Calculated properties

elementary step H2O* → OH* + H* on Ru(0001) precovered with 1.9 cyclopentadienyl groups per nm², slab cell with a surface area of 1.59 nm² / harmonic transition-state theory on RPBE//rev-vdW-DF2 (remark: any barrier to entering the layer is left out) / common logarithm of the reaction probability per surface collision from the gas phase at 300 °C, layer blocking not included: -8.4
surface reaction RhCl(PF3)2(ads) → RhCl(PF3)(ads) + PF3(ads) on CH3-covered Rh(111) (6.4 CH3 per nm²), slab cell with a surface area of 1.57 nm² / harmonic transition-state theory on r2SCAN+rVV10//rev-vdW-DF2 (remark: the same calculation in rev-vdW-DF2 missed its lab check on clean surfaces' barriers; the barrier may be too high, as the path starts above the reactants' lowest state; any barrier to entering the layer is left out; the slab's lower magnetic state isn't used; may be too fast, as any rise to the separated fragments isn't counted) / common logarithm of the reaction probability per surface collision from the gas phase at 300 °C, layer blocking not included: 0.0
Mo((CH3)3CN)2Cl2(ads) → Mo((CH3)3CN)2Cl(ads) + Cl(ads) on the Mo(110) surface precovered with 11.4 O atoms per nm², slab cell with a surface area of 1.75 nm² / harmonic transition-state theory on optB88-vdW//rev-vdW-DF2 (remark: the same calculation in rev-vdW-DF2 missed its lab check on clean surfaces' barriers; the layer has a lower arrangement that the search missed; the barrier may be too high, as the path starts above the reactants' lowest state; the layer rearranges into a higher form than its reference, and a lower one may exist; may be too fast, as any rise to the separated fragments isn't counted) / common logarithm of the reaction probability per surface collision from the gas phase at 300 °C, layer blocking not included: 0.0